Calculated properties

YPdAl5 intermetallic (P4/mmm) was studied in SCAN, where its N(E) within ~0.4 eV of E_F equals 0.299 states/eV per atom. B2 AlRh was studied in DFT-PBEsol, where its N(E) within ~0.4 eV of E_F equals 0.331 states/eV per atom. Zr2TaSe6 (zirconium tantalum selenide) (P-1) was studied in r2SCAN+D3(BJ), where its N(E) within ~0.4 eV of E_F equals 0.330 states/eV per atom. Within DFT-HSE06, a neutral Ti vacancy (6-fold site) in Ti3Nb2Al2C3 (R-3m) (40-atom cell) is found to have a N(E) within ~0.4 eV of E_F of 0.245 states/eV per atom. Within DFT-PBEsol, Sc2AsSe (R-3m) is found to have a N(E) within ~0.4 eV of E_F of 0.403 states/eV per atom. Within r2SCAN+SOC, Ca2Pd6Ge3 (P31m) is found to have a N(E) within ~0.4 eV of E_F of 0.445 states/eV per atom. A neutral selenium vacancy (site 7 of 8) in Nb2WMoSe8 (niobium tungsten molybdenum selenide) (P3m1) (supercell of 36 atoms) was studied in DFT-HSE06, where its N(E) within ~0.4 eV of E_F equals 0.279 states/eV per atom. A substitutional magnesium impurity at the strontium site in Sr2PdAg intermetallic (P4/mmm) (substituted fraction x = 1/16) was studied in DFT-r2SCAN, where its N(E) within ~0.4 eV of E_F equals 0.446 states/eV per atom. Hf2Ta2C3 (hafnium tantalum carbide) (R3m) was studied in DFT-HSE06 (remark: doubtful: the average over energy may be far from the value at the Fermi level itself, and can even change the other way), where its N(E) within ~0.4 eV of E_F equals 0.298 states/eV per atom. In6GaAlN6As2 (Cm) was studied in vdW-DF-cx, where its N(E) within ~0.4 eV of E_F equals 0.089 states/eV per atom. A substitutional oxygen impurity at the fluorine site in Fr2CuF6 (francium copper fluoride) (Fm-3m) (substituted fraction x = 1/24) was studied in DFT-PBEsol (remark: doubtful: the cells may differ in a second way, such as a distortion that only some of them made, so their differences needn't come from the stated change), where its N(E) within ~0.4 eV of E_F equals 0.371 states/eV per atom. Within BEEF-vdW, Y5RuIn4 (P4/mmm) is found to have a N(E) within ~0.4 eV of E_F of 0.615 states/eV per atom. Within DFT-PBEsol, a substitutional arsenic impurity at the tin site in CaIrSn intermetallic (P31m) (substituted fraction x = 1/9) is found to have a N(E) within ~0.4 eV of E_F of 0.482 states/eV per atom. A neutral P vacancy in RbMnP (P4/nmm) (24-atom cell) was studied in DFT-PBEsol (remark: doubtful: the run may have ended in a false, metastable or unconverged electronic or spin state), where its N(E) within ~0.4 eV of E_F equals 0.752 states/eV per atom, its spin polarization near the Fermi level equals -37.11 %, its total spin moment m_s of the cell equals 15.72 μ_B and its largest local spin magnetic moment μ_spin equals 2.430 μ_B. Within DFT-r2SCAN, Ni2PdPtSi3Ge (Pm) is found to have a N(E) within ~0.4 eV of E_F of 0.294 states/eV per atom and a mixing energy relative to PtPdNi2Ge4 and PtPdNi2Si4 in the Pm structure of 1.984 meV atom⁻¹. CaNi3Al2 intermetallic (P6/mmm) was studied in optB88-vdW, where its N(E) within ~0.4 eV of E_F equals 0.442 states/eV per atom. Within DFT-HSE06, a substitutional gold impurity at the palladium site in Ca2PtPdSn4 intermetallic (Amm2) (substituted fraction x = 1/4) is found to have a N(E) within ~0.4 eV of E_F of 0.275 states/eV per atom. Within HSE12, Si substituting for Ga in Mg2RhGa (P63/mmc) (1 in 8) is found to have a N(E) within ~0.4 eV of E_F of 0.401 states/eV per atom. SrNb5O8 (strontium niobium oxide) (P4/m) was studied in DFT-r2SCAN, where its N(E) within ~0.4 eV of E_F equals 0.167 states/eV per atom. Mo3Ru intermetallic (Pm-3n) was studied in MGGAC, where its N(E) within ~0.4 eV of E_F equals 1.061 states/eV per atom. Within DFT (LDA), Te3P4 (C2/m) is found to have a N(E) within ~0.4 eV of E_F of 0.267 states/eV per atom. Within DFT-r2SCAN, B substituting for Te in PdTe2 (P-3m1) (1 in 18) is found to have a N(E) within ~0.4 eV of E_F of 0.456 states/eV per atom. Within HISS, neutral carbon in an interstitial position in In3Te (indium telluride) (R-3m) (supercell of 28 atoms) is found to have a N(E) within ~0.4 eV of E_F of 0.315 states/eV per atom. Within DFT-PBEsol, a neutral Ir interstitial in Sr2IrCu3Ga4 (P-4m2) (30-atom cell) is found to have a N(E) within ~0.4 eV of E_F of 0.444 states/eV per atom.